Calculated properties

* low-cristobalite SiO2(101) (single-silanol coverage: 4.9 nm⁻²), band of the skeletal bend at CH bonded to two C and Zr (mixed with the bend of CH bonded to two C and Zr; skeletal bend at Zr bonded to five C, two N and O; the higher in wavenumber of 2 such; 2 modes per cell) at the reacting site after the step O-SiMe3* + ZrCp(NMe2)3 → O-Zr(C5H5)(NMe2)2* + SiMe3(NMe2) (earlier: SiMe3(NMe2) binds at O-H and loses NMe2 as HNMe2), 1.6 nm² cell: rev-vdW-DF2 (remark: not checked against measurements; the product may have lower forms) out-of-plane IR intensity per cell 0.4 km/mol